Computed values

r2SCAN+U shifted to the HSE06 gap predicts that ThU4O10 (C2) has a refractive index at 589 nm (along c) of 2.28, a refractive index at 589 nm (along b) of 2.30 and a refractive index at 589 nm (perpendicular to the bc plane) of 2.34. r2SCAN+rVV10 shifted to the HSE06 gap predicts that C14H18BrNO3S (P-1) has a refractive index at 589 nm (at 36° from c) of 1.63, a refractive index at 589 nm (at 43° from b) of 1.77 and a refractive index at 589 nm (at 28° from a) of 1.81. r2SCAN shifted to the HSE06 gap gives Li1 N6 Na3 Np2 (C2/m) a refractive index at 589 nm (at 10° from c) of 2.40, a refractive index at 589 nm (nearly perpendicular to the bc plane) of 3.21 and a refractive index at 589 nm (along b) of 3.57. r2SCAN shifted to the HSE06 gap gives CdSiO3 (cadmium metasilicate) (C2/c) a refractive index at 589 nm (at 24° from a) of 1.74, a refractive index at 589 nm (along b) of 1.77 and a refractive index at 589 nm (at 38° from c) of 1.80. In the lab, CdSiO3 (orthorhombic) shows a refractive index of 1.739 (at 589 nm, single value listed). r2SCAN shifted to the HSE06 gap gives Hf2ZrN4 (Cmcm) a refractive index at 589 nm (along a) of 3.89, a refractive index at 589 nm (along b) of 3.29 and a refractive index at 589 nm (along c) of 3.06. r2SCAN shifted to the HSE06 gap predicts that B2 Ce1 Cs2 O6 (R-3m) has a refractive index at 589 nm (across c) of 1.91 and a refractive index at 589 nm (along c) of 1.75. r2SCAN shifted to the HSE06 gap predicts that O19 Ta6 Th2 (P63/mcm) has a refractive index at 589 nm (across c) of 2.17 and a refractive index at 589 nm (along c) of 2.21. r2SCAN+U+rVV10 shifted to the HSE06 gap predicts that Cl2 Cs1 I1 Mn1 (R-3m) has a refractive index at 589 nm (across c) of 1.88 and a refractive index at 589 nm (along c) of 1.87. r2SCAN+U+rVV10 shifted to the HSE06 gap gives Br5 Mn1 Rb1 Sr1 (C2/c) a refractive index at 589 nm (nearly perpendicular to the bc plane) of 1.71, a refractive index at 589 nm (along b) of 1.72 and a refractive index at 589 nm (at 5° from c) of 1.73. r2SCAN shifted to the HSE06 gap predicts that As4 Ca1 Cu6 K2 O18 (C2) has a refractive index at 589 nm (at 46° from b) of 1.84, a refractive index at 589 nm (at 44° from b) of 1.85 and a refractive index at 589 nm (at 18° from a) of 1.90. r2SCAN+rVV10 shifted to the HSE06 gap predicts that Cl7 Ga2 O1 Sb1 (P21/m) has a refractive index at 589 nm (at 20° from a) of 1.83, a refractive index at 589 nm (along b) of 1.87 and a refractive index at 589 nm (at 47° from c) of 1.87. r2SCAN+rVV10 shifted to the HSE06 gap gives K4 Np1 Pu3 S8 (R-3m) a refractive index at 589 nm (across c) of 2.27 and a refractive index at 589 nm (along c) of 2.21. r2SCAN+rVV10 shifted to the HSE06 gap predicts that Tl2Ba(SeO3)2 (R-3m) has a refractive index at 589 nm (across c) of 1.79 and a refractive index at 589 nm (along c) of 1.72. r2SCAN+rVV10 shifted to the HSE06 gap predicts that Ba2ScInSe5 (Cmc21) has a refractive index at 589 nm (along a) of 2.83, a refractive index at 589 nm (along b) of 2.74 and a refractive index at 589 nm (along c) of 2.77. r2SCAN+rVV10 shifted to the HSE06 gap predicts that KLiPbSe2 (C2/m) has a refractive index at 589 nm (at 47° from c) of 2.59, a refractive index at 589 nm (along b) of 2.60 and a refractive index at 589 nm (at 40° from a) of 2.75. r2SCAN shifted to the HSE06 gap + SOC predicts that At2 Pb1 (P63mc) has a refractive index at 589 nm (across c) of 3.57 and a refractive index at 589 nm (along c) of 3.74. r2SCAN+rVV10 shifted to the HSE06 gap gives Ce1 Pm3 S8 Tl4 (R-3m) a refractive index at 589 nm (across c) of 2.52 and a refractive index at 589 nm (along c) of 2.54. r2SCAN+U shifted to the HSE06 gap predicts that CsSrFeF6 (Imma) has a refractive index at 589 nm (along a) of 1.49, a refractive index at 589 nm (along b) of 1.51 and a refractive index at 589 nm (along c) of 1.51. r2SCAN+U shifted to the HSE06 gap gives Cs2 Mn1 O12 P4 (P21/c) a refractive index at 589 nm (nearly perpendicular to the ab plane) of 1.59, a refractive index at 589 nm (at 8° from a) of 1.60 and a refractive index at 589 nm (along b) of 1.61. r2SCAN+U shifted to the HSE06 gap gives Ba1 Gd2 Ni1 O5 (Immm) a refractive index at 589 nm (along a) of 2.10, a refractive index at 589 nm (along b) of 2.09 and a refractive index at 589 nm (along c) of 2.13. r2SCAN+rVV10 shifted to the HSE06 gap predicts that Cs2 Li1 P1 (Cmcm) has a refractive index at 589 nm (along a) of 3.00, a refractive index at 589 nm (along b) of 3.18 and a refractive index at 589 nm (along c) of 3.05. r2SCAN+rVV10 shifted to the HSE06 gap gives C12H11Cl2HgNOS (P-1) a refractive index at 589 nm (at 18° from b) of 1.78, a refractive index at 589 nm (at 51° from c) of 1.93 and a refractive index at 589 nm (at 39° from c) of 2.06. r2SCAN shifted to the HSE06 gap + SOC gives Ba1 F5 I1 Pb2 (P4/nmm) a refractive index at 589 nm (across c) of 2.14 and a refractive index at 589 nm (along c) of 2.04. r2SCAN+rVV10 shifted to the HSE06 gap predicts that CsPbPuCl6 (P1) has a refractive index at 589 nm (nearly perpendicular to the bc plane) of 1.74, a refractive index at 589 nm (at 20° from c) of 1.80 and a refractive index at 589 nm (at 11° from b) of 1.81. r2SCAN shifted to the HSE06 gap gives Ba2CuO2Cl (R-3m) a refractive index at 589 nm (across c) of 1.90 and a refractive index at 589 nm (along c) of 1.82. r2SCAN+rVV10 shifted to the HSE06 gap gives Li2 Np1 Sc1 Te4 (P2/m) a refractive index at 589 nm (along b) of 2.51, a refractive index at 589 nm (perpendicular to the bc plane) of 2.86 and a refractive index at 589 nm (along c) of 3.00. r2SCAN shifted to the HSE06 gap gives Ce1 Er2 Na3 S6 (C2/m) a refractive index at 589 nm (perpendicular to the ab plane) of 2.03, a refractive index at 589 nm (at 24° from a) of 2.14 and a refractive index at 589 nm (at 24° from b) of 2.15. r2SCAN+rVV10 shifted to the HSE06 gap gives C5H6ClN3O (P21/c) a refractive index at 589 nm (nearly perpendicular to the bc plane) of 1.58, a refractive index at 589 nm (along b) of 1.87 and a refractive index at 589 nm (at 10° from c) of 1.93. r2SCAN+rVV10 shifted to the HSE06 gap gives C2 F4 I2 (P21/c) a refractive index at 589 nm (at 26° from c) of 1.63, a refractive index at 589 nm (at 54° from a) of 2.01 and a refractive index at 589 nm (along b) of 2.03. r2SCAN shifted to the HSE06 gap predicts that Bi3 O9 Sb1 Ti1 (P21) has a refractive index at 589 nm (at 8° from c) of 2.33, a refractive index at 589 nm (along b) of 2.34 and a refractive index at 589 nm (nearly perpendicular to the bc plane) of 2.37. r2SCAN shifted to the HSE06 gap gives La4 O4 Se3 (Amm2) a refractive index at 589 nm (along a) of 4.58, a refractive index at 589 nm (along b) of 2.39 and a refractive index at 589 nm (along c) of 2.33. r2SCAN+rVV10 shifted to the HSE06 gap gives As1 Te3 Y3 (P63/m) a refractive index at 589 nm (across c) of 3.30 and a refractive index at 589 nm (along c) of 2.67.